An O atom (bonded to C and Hf) of intact adsorbed Hf(OiPr)4 on clean Ru(0001) (surface coverage 0.63 nm⁻²) was studied in PBEsol ΔSCF on r2SCAN+rVV10 geometries (remark: not checked against measurements), where its core-level O 1s binding-energy shift (relative to O bonded to C and Hf in gaseous Hf(OiPr)4, after adding the adsorbate-free surface's work function) equals -0.34 eV.
An O atom (bonded to 1 Si at 1.65 Å and 2 In at 2.15 to 2.18 Å; 3.9 Å from the defect's centre; 1.5 Å into the amorphous SiO2 from the interface) at an O vacancy with added H (charge +3; 1.8 Å into the amorphous InGaZnO4 from the interface) in a stack of amorphous SiO2 on an amorphous InGaZnO4 substrate was studied in HSE06 ΔSCF (remark: atoms' shifts narrowly missed their lab check; one small model of the interface; includes a wider rearrangement of the stack; atoms move off their sites; the passivant doesn't stay bonded at the defect; a lower structure may be missing; includes this model's interface dipole), where its core-level O 1s binding-energy shift (relative to the mean line inside the amorphous InGaZnO4 without the defect) equals 2.31 eV.
A complex of Al replacing Ga and Mg replacing Ga in β-gallium(III) oxide (charge -1, on the Ga site with 6 O at 1.94 to 2.08 Å, atom: O with 1 Ga at 1.81 Å, 1 Al at 1.83 Å and 1 Mg at 2.03 Å, 1.8 Å from the defect) was studied in HSE06 ΔSCF on r2SCAN geometries (remark: such values missed their lab check), where its core-level O 1s binding-energy shift (relative to the same site in the perfect crystal) equals -0.97 eV and its core-level O 1s binding-energy shift (relative to the mean over O's sites in the perfect crystal) equals -1.20 eV.
Within LAK ΔSCF on r2SCAN geometries, an O atom (bonded to 4 Al at 1.84 to 2.08 Å; 2.5 Å from the defect's centre; 4.4 Å into the amorphous Al2O3 from the electrode's outer plane) at an O vacancy (3.7 Å into the amorphous Al2O3 from the electrode's outer plane) in a stack of amorphous Al2O3 sandwiched between Mo(110) electrodes with 6.2 additional O atoms/nm² (remark: atoms' shifts narrowly missed their lab check; one small model of the interface; the stack has a lower, rebuilt form; the shift's zero is unsure by a few tenths of an eV) is found to have a core-level O 1s binding-energy shift (relative to the mean line 3 to 5.5 Å from the metal in the amorphous Al2O3 without the defect) of 1.21 eV.
An O atom (neighbours Zn at 1.88 Å (which has 3 O), Zn at 1.88 Å (3 O), Zn at 1.99 Å (3 O), In at 2.28 Å (5 O); 2.93 Å from the defect) at an O vacancy holding one H (charge +1; as H on metal; the missing O was bonded to 1 Ga and 2 Zn; nearest metals Ga at 1.9 Å, Zn at 1.9 Å, Zn at 2.5 Å, Ga at 3.3 Å and Zn at 3.4 Å) in amorphous mixed oxide of indium, gallium and zinc in the atomic proportions 1:1:2 was studied in LAK ΔSCF on r2SCAN geometries (remark: not checked against measurements; a learned potential made the glass; without the cell's charged background, about 0.2 eV higher per unit of positive charge), where its core-level O 1s binding-energy shift (relative to its element's mean in the defect-free film) equals 0.71 eV.
An O atom (bonded to 4 Al at 1.75 to 2.22 Å; 3.0 Å from the defect's centre; 2.2 Å into the amorphous Al2O3 from the interface) at an O vacancy (charge +2; 3.0 Å into the amorphous Al2O3 from the interface) in a stack of amorphous ZrO2 on an amorphous Al2O3 substrate was studied in HSE06 ΔSCF (remark: atoms' shifts narrowly missed their lab check; one small model of the interface; includes a wider rearrangement of the stack), where its core-level O 1s binding-energy shift (relative to the same atom without the defect) equals 0.89 eV.
An O atom (bonded to 1 H at 0.96 Å and 2 Hf at 2.07 to 2.19 Å; 2.6 Å from the defect's centre; 1.6 Å into the amorphous HfO2 from the interface) at interstitial H (charge -1; 1.2 Å into the amorphous HfO2 from the interface) in a stack of a-HfO2-coated WSe2 monolayer was studied in HSE06 ΔSCF on HSE06+D3(BJ) geometries (remark: atoms' shifts narrowly missed their lab check; one small model of the interface), where its core-level O 1s binding-energy shift (relative to the mean line inside the amorphous HfO2 without the defect) equals 0.95 eV.
A random atom in amorphous mixed oxide of indium, gallium and zinc in the atomic proportions 2:3:1 (defectless) was studied in LAK ΔSCF on r2SCAN geometries (remark: not checked against measurements; a learned potential made the glass), where its core-level O 1s binding-energy shift (relative to its element's mean in the defect-free film, mean over the 3 sites where it's bonded to 1 In, 1 Ga and 1 Zn) equals 0.09 eV, its core-level Zn 2p binding-energy shift (relative to its element's mean in the defect-free film, mean over 16 sites) equals 0.11 eV, its core-level Zn 2p binding-energy shift (relative to its element's mean in the defect-free film, lowest of 16 sites) equals -0.24 eV, its core-level Zn 2p binding-energy shift (relative to its element's mean in the defect-free film, highest of 16 sites) equals 0.42 eV, its scatter (1σ) of the core-level Zn 2p binding-energy shift (over 16 sites) equals 0.17 eV and its core-level Zn 2p binding-energy shift (relative to its element's mean in the defect-free film, mean over the 12 sites where it's bonded to 4 O) equals 0.10 eV.
Within HSE06 ΔSCF on r2SCAN geometries, an O atom (neighbours Ga at 1.96 Å (which has 5 O), In at 2.15 Å (5 O), In at 2.21 Å (4 O), In at 2.31 Å (6 O); 2.65 Å from the defect) at an O vacancy holding one H (charge +1; as H on metal; the missing O was bonded to 2 In and 1 Ga; nearest metals Ga at 1.7 Å, In at 2.2 Å, In at 2.3 Å, In at 3.6 Å and In at 3.7 Å) in amorphous In-Ga oxide (In:Ga = 1:1) (remark: not checked against measurements; a learned potential made the glass; without the cell's charged background, about 0.2 eV higher per unit of positive charge) is found to have a core-level O 1s binding-energy shift (relative to its element's mean in the defect-free film) of 0.94 eV.
Within r2SCAN ΔSCF, an O atom (neighbours Ga at 1.86 Å (which has 4 O), Ga at 1.94 Å (4 O), Zn at 2.10 Å (4 O), Zn at 2.25 Å (5 O); 2.4 Å from the defect) at an O vacancy holding one H (charge +1; as H on metal; the missing O was bonded to 1 Ga and 2 Zn; nearest metals Zn at 2.0 Å, Ga at 2.1 Å, Zn at 2.3 Å, Ga at 2.9 Å and Ga at 3.2 Å) in amorphous Ga-Zn oxide (Ga:Zn = 1:1) (remark: not checked against measurements; a learned potential made the glass; without the cell's charged background, about 0.2 eV higher per unit of positive charge) is found to have a core-level O 1s binding-energy shift (relative to its element's mean in the defect-free film) of 0.20 eV.
Within PBEsol ΔSCF on HSE06 geometries, an O atom (bonded to 1 H at 0.97 Å, 1 Ga at 1.91 Å and 1 Zn at 1.92 Å; bonded to the added H; 1.5 Å into the amorphous InGa3Zn2O8 from the interface) at Al on Ga's site with added H (charge +1; 1.4 Å into the amorphous InGa3Zn2O8 from the interface) in a stack of amorphous HfO2 on an amorphous InGa3Zn2O8 substrate (remark: atoms' shifts narrowly missed their lab check; one small model of the interface) is found to have a core-level O 1s binding-energy shift (relative to the mean line inside the amorphous InGa3Zn2O8 without the defect) of 1.04 eV, an initial-state part of the O 1s shift (relative to the mean line inside the amorphous InGa3Zn2O8 without the defect) of 0.29 eV and a final-state (screening) part of the O 1s shift (relative to the mean line inside the amorphous InGa3Zn2O8 without the defect) of 0.75 eV.
An O atom (in C4H13HfN2O; bonded to H and Hf; accepting an H bond from O) of the adsorbed product of the step O-Hf(NMe2)3* + H2O → O-Hf(NMe2)2(OH)* + HNMe2 (earlier: Hf(NMe2)4 binds at O-H and loses NMe2 as HNMe2) on hydroxylated (0001) surface of hexagonal La2O3 with 10.0 OH groups per nm² (surface coverage 0.83 nm⁻²) was studied in PBEsol ΔSCF on r2SCAN+rVV10 geometries (remark: its lab check passed, but had no case like this; one of several forms of this termination; the surface is metastable, as it has a lower form; the substrate's O line converged slowly; the product may have lower forms; a little less sure, as it converged slowly), where its core-level O 1s binding-energy shift (relative to the substrate's own line) equals 2.06 eV.
Within r2SCAN ΔSCF on HSE06 geometries, an O atom (bonded to 1 Si at 1.66 Å and 2 Ga at 1.93 to 2.02 Å; 2.9 Å from the defect's centre; 0.6 Å into the amorphous SiO2 from the interface at the Ga face (0001) of GaN) at an N vacancy with added F (charge +2; 1.4 Å into the GaN from the interface at the Ga face (0001) of GaN) in a stack of SiO2 on the polar faces of GaN (remark: atoms' shifts narrowly missed their lab check; one small model of the interface) is found to have a core-level O 1s binding-energy shift (relative to the same atom without the defect) of 1.38 eV.
Within PBEsol ΔSCF on HSE06 geometries, an O atom (bonded to 2 Si at 1.61 to 1.65 Å with an angle of 148°; 1.9 Å from the defect's centre; 0.3 Å into the amorphous SiO2 from the interface) at a regular Si-Si bond with added H and OH (charge 0; 1.0 Å into the Si from the interface) in a stack of nitrided SiO2 on Si(001) (remark: atoms' shifts narrowly missed their lab check; one small model of the interface) is found to have a core-level O 1s binding-energy shift (relative to the mean line inside the amorphous SiO2 without the defect) of -0.64 eV, an initial-state part of the O 1s shift (relative to the mean line inside the amorphous SiO2 without the defect) of 0.21 eV and a final-state (screening) part of the O 1s shift (relative to the mean line inside the amorphous SiO2 without the defect) of -0.85 eV.
Within LAK ΔSCF on r2SCAN geometries, an added O atom (bonded to 1 Al at 1.84 Å and 4 Ti at 2.03 to 2.08 Å; 4.0 Å into the electrode from the electrode's outer plane) at interstitial O (4.0 Å into the electrode from the electrode's outer plane) in a stack of Ti3AlC(001)/amorphous HfO2/Ti3AlC(001) (remark: atoms' shifts narrowly missed their lab check; one small model of the interface; the stack's own moments are left out; the shift's zero is unsure by a few tenths of an eV; includes this model's interface dipole) is found to have a core-level O 1s binding-energy shift (relative to the mean line 3 to 5.5 Å from the metal in the amorphous HfO2 without the defect) of 0.08 eV.
Within LAK ΔSCF on r2SCAN geometries, an added O atom (bonded to 3 Hf at 2.07 to 2.11 Å; 3.8 Å into the monoclinic HfO2(010) from the electrode's outer plane) at interstitial O (3.8 Å into the monoclinic HfO2(010) from the electrode's outer plane) in a stack of monoclinic-phase HfO2(010) capacitor with Mo(110) electrodes and 5.6 excess O atoms per nm² (remark: atoms' shifts narrowly missed their lab check; one small model of the interface; includes a wider rearrangement of the stack; atoms move off their sites; the shift's zero is unsure by a few tenths of an eV) is found to have a core-level O 1s binding-energy shift (relative to the mean line 3 to 5.5 Å from the metal in the monoclinic HfO2(010) without the defect) of -0.25 eV.
Within r2SCAN ΔSCF, an O atom (neighbours Zn at 2.06 Å (which has 3 O), In at 2.12 Å (5 O), In at 2.17 Å (5 O), In at 2.33 Å (6 O); 2.72 Å from the defect) at an O vacancy (charge 0; the missing O was bonded to 1 In and 3 Zn; nearest metals Zn at 1.6 Å, Zn at 1.8 Å, Zn at 1.8 Å, In at 2.6 Å and Zn at 3.1 Å) in non-crystalline In-Zn oxide of metal composition In:Zn = 1:3 (remark: not checked against measurements; a learned potential made the glass) is found to have a core-level O 1s binding-energy shift (relative to its element's mean in the defect-free film) of -0.12 eV.
Within HSE06 ΔSCF on r2SCAN geometries, Fe at an interstitial site in α-aluminum oxide (R-3c) (charge +2, atom: O with 4 Al at 1.89 to 2.06 Å and 1 Fe at 1.95 Å, 2.0 Å from the defect) (remark: such values missed their lab check; the ground state's spin is unsure) is found to have a core-level O 1s binding-energy shift (relative to the perfect crystal) of 1.32 eV.
An O atom (bonded to 1 H at 0.97 Å, 2 Al at 1.90 to 1.92 Å and 1 Zn at 2.22 Å; bonded to the added H; 0.4 Å into the amorphous Al2O3 from the interface) at N on O's site with added H (charge +5; spin moment 1 μB; 1.1 Å into the amorphous InGaZn4O7 from the interface) in a stack of amorphous Al2O3 on an amorphous InGaZn4O7 substrate was studied in HSE06 ΔSCF (remark: atoms' shifts narrowly missed their lab check; one small model of the interface; the mean of any spin-split line; includes a wider rearrangement of the stack; atoms move off their sites), where its core-level O 1s binding-energy shift (relative to the mean line inside the amorphous Al2O3 without the defect) equals 2.70 eV.
Within HSE06 ΔSCF on r2SCAN+rVV10 geometries, an O atom (bonded to C; 4.7 Å above the adsorbate-free surface's top heavy atom) of intact adsorbed Mo(CO)6 on hydroxylated wurtzite ZnO(0001) (5.6 bridging OH/nm²) (surface coverage 0.92 nm⁻²) (remark: not checked against measurements; the slab has an unscreened polarization field; a bond of the surface opens) is found to have a core-level O 1s binding-energy shift (relative to O bonded to C in gaseous hexacarbonylmolybdenum) of -4.02 eV.
An O atom (of a hydroxyl; neighbours Ga at 1.92 Å (which has 4 O), Ga at 2.17 Å (5 O), In at 2.37 Å (6 O); H at 0.994 Å; 0.99 Å from the defect) at interstitial H (charge +1; as a hydroxyl; nearest metals Ga at 2.2 Å, Ga at 2.5 Å, In at 2.7 Å, In at 2.8 Å and Ga at 2.8 Å) in non-crystalline In-Ga oxide of metal composition In:Ga = 2:1 was studied in HSE06 ΔSCF on r2SCAN geometries (remark: a learned potential made the glass; without the cell's charged background, about 0.2 eV higher per unit of positive charge), where its core-level O 1s binding-energy shift (relative to its element's mean in the defect-free film) equals 1.65 eV.